{"compound": "In4GaSb3Te3", "space_group": "Pmm2", "method": "optB88-vdW", "remark": "doubtful: it includes the strain energy of another functional's geometry", "enthalpy of mixing ΔH_mix from the Pmm2 end members Ga5Sb3Te3 and In5Sb3Te3 [meV per atom]": -4.562}